DFT results

When a rhenium atom occupying a manganese lattice site in rhombohedral Ge2MnSe4 (R-3m, #166) (1-in-4 replacement) is calculated with r²SCAN+rVV10, the lattice constant a is 3.706 Å, the mean distance from the doped site to its 6 nearest neighbours is 2.519 Å and the change in volume per atom is 0.766 %.

We ran r2SCAN meta-GGA on an iridium atom occupying a tungsten lattice site in tetragonal tungsten hemiboride (I4/mcm, #140) (1-in-16 replacement) and found that its lattice constant a is 5.561 Å, its lattice constant c is 4.735 Å, its mean distance from the doped site to its 15 nearest neighbours is 2.761 Å and its change in volume per atom is -0.495 %.